compound; symmetry; case; theory; remark; result
Ti2N(10-11); P-31m; 12.9 Å film; GGA-PBEsol; -; surface energy γ 2.5 J/m2
Li4OBr2; I4/mmm; (100) surface, 7.8 Å film; r2SCAN+D3(BJ)-ATM; -; calculated bandgap 4.6 eV
CaAu2SiS4; I222; -; r2SCAN0; -; "onset energy of strong light absorption (abs. coeff. 10/μm) 4.107 eV; R at 589 nm 16.38 %; index of refraction n for 589 nm light 2.360; k at 589 nm 0.000; index of refraction n for 193 nm light 2.559; k at 193 nm 1.633"
SmBi2O4Cl; P4/mmm; -; HSE; doubtful: the run may have ended in a false, metastable or unconverged electronic or spin state; "density of states N(E) averaged over approximately EF ± 0.4 eV 0.268 states/eV per atom; spin polarization near the Fermi level 99.99 %"
Sr8Ca(001); I4/mmm; 11.8 Å film; HISS; -; calculated bandgap 0.0 eV
Sb5Se5S2; C2/m; -; GGA-PBEsol; -; "lattice parameter along the a axis 13.26 Å; cell parameter along the b axis 4.116 Å; c 11.83 Å; calculated density 5.722 g/cm3; ⟨dNN⟩ 2.706 Å; cell angle beta (conventional cell) 106.3 degrees"
Ba2Sr3Ga5Sn; P-6m2; Sb at the Sn position, 1 in 4; MACE-MPA-0 (machine-learned potential); -; substitution energy -0.6 eV
Hf6HgPb2; P-62m; -; PET-OMAD-S (machine-learned potential); doubtful: it relaxed to a cell whose proportions differ from the given one's by over 8%; "C44 65.79 GPa; maximum zone-centre phonon frequency ω_max of the modelled cell 165.7 1/cm; νH 0.371; longitudinal wave velocity of the polycrystalline aggregate 3.266 km s⁻¹; transverse acoustic velocity vT in polycrystalline form 1.479 km s⁻¹; Debye temperature (elastic) 177.7 K"
Mg2Cd3S5(100); Imm2; 8.1 Å film; HISS+SOC; -; electron affinity 3.5 eV
Zr3Au2In; P4/mmm; Ti at the Zr position (next to 4 Au, 4 In and 4 Zr), 1 in 12; r2SCAN+SOC; -; density of states N(E) averaged over approximately EF ± 0.4 eV 0.879 states/eV per atom
SnSi3; Pmmn; (100) surface, 12.1 Å film, hydrogen-capped; HISS+SOC; -; ionization potential 5.2 eV
HfNbMnCo(110); F-43m; 8.7 Å film; TASK; -; "density of states N(E) averaged over approximately EF ± 0.2 eV 0.810 states/eV per atom; spin polarization near the Fermi level -16.77 %; highest spin moment of any atom 3.924 μ_B"